* LaPt₅Sb (R3̄): r2SCAN worst-axis ρ_0λ 42.7 ×10⁻¹⁶ Ω m²
* Mn₂Rh₃Zn (Cmmm): r2SCAN worst-axis ρ_0λ 29.5 ×10⁻¹⁶ Ω m²
* HfTiZnIn (P4mm): r2SCAN worst-axis ρ_0λ 30.2 ×10⁻¹⁶ Ω m², transport spin polarisation -9 %
* Y₅Pd₂Sb (I4/mcm): r2SCAN worst-axis ρ_0λ 37.1 ×10⁻¹⁶ Ω m²
* ScCoAl (Pnma): r2SCAN worst-axis ρ_0λ 47.8 ×10⁻¹⁶ Ω m²
* Sr₅LaMg₆ (Immm): r2SCAN worst-axis ρ_0λ 27.4 ×10⁻¹⁶ Ω m²
* CaMgAl (Imma): r2SCAN worst-axis ρ_0λ 16.1 ×10⁻¹⁶ Ω m²
* Nb₃IrPt₂ (P4/mmm): r2SCAN worst-axis ρ_0λ 15.9 ×10⁻¹⁶ Ω m²
* HfPdAu₂ (Pmmn): r2SCAN worst-axis ρ_0λ 24.7 ×10⁻¹⁶ Ω m²
* Zr₂RuIn (P2/m): r2SCAN worst-axis ρ_0λ 23.3 ×10⁻¹⁶ Ω m²
* Ni₆SnTe₂ (I4mm): r2SCAN worst-axis ρ_0λ 48.2 ×10⁻¹⁶ Ω m², transport spin polarisation 13 %
* La₂PtAu₃ (Pmm2): r2SCAN worst-axis ρ_0λ 19.6 ×10⁻¹⁶ Ω m²
* Ca₅YMg₆ (Immm): r2SCAN worst-axis ρ_0λ 16.2 ×10⁻¹⁶ Ω m²
* Hf₂ZrTiN₄ (P2/m): r2SCAN worst-axis ρ_0λ 9.29 ×10⁻¹⁶ Ω m²
* Y₂AgBi₄ (P4̄m2): r2SCAN+rVV10 worst-axis ρ_0λ 40.7 ×10⁻¹⁶ Ω m²
* Ba₂Sr₅Bi₃O₂ (I4/mmm): r2SCAN+rVV10 worst-axis ρ_0λ 319 ×10⁻¹⁶ Ω m², transport spin polarisation 39 %
* Sr3Pd4Si2 (C2/m): r2SCAN worst-axis ρ_0λ 65.0 ×10⁻¹⁶ Ω m²
* Mg₃AuBi (P2₁/m): r2SCAN worst-axis ρ_0λ 28.0 ×10⁻¹⁶ Ω m²
* GaCrGeO₆ (P4₂nm): r2SCAN+U worst-axis ρ_0λ 336 ×10⁻¹⁶ Ω m², transport spin polarisation 100 %
* Li₅Au₆Sn (Immm): r2SCAN worst-axis ρ_0λ 20.8 ×10⁻¹⁶ Ω m²
* Sc₂Pd₂Zn (Immm): r2SCAN worst-axis ρ_0λ 26.0 ×10⁻¹⁶ Ω m²
* LiLa2PtO6 (P21/c): r2SCAN worst-axis ρ_0λ 224 ×10⁻¹⁶ Ω m², transport spin polarisation -98 %
* Sr₄PdGa₃ (Pmm2): r2SCAN worst-axis ρ_0λ 54.3 ×10⁻¹⁶ Ω m²
* SrAg₂Ga (Pnma): r2SCAN worst-axis ρ_0λ 59.4 ×10⁻¹⁶ Ω m²